First-principles data

Formula, Space group, System, Method, Calculated electronic band gap [eV]
SnRh2Ba, "P63/mmc, No. 194", -1% biaxial strain parallel to (10-10), HSE06 hybrid DFT, 0.0